Calculations on a surface Ir atom (bonded to 9 Ir, and to C of the adsorbate; 0.2 Å above the adsorbate-free surface's top heavy atom; one of 2 alike) beside reacted CoCp(CO)2 (split into C5H5Co (on Ir) and 2 × CO (on Ir)) on clean Ir(111) (coverage 0.98 per nm²) with r2SCAN on r2SCAN+rVV10 geometries (remark: other products may be lower) yield a ground-state Bader charge of Ir of 0.10 e and a QTAIM charge of Ir in the presence of the core hole, including the hole's charge of -0.06 e.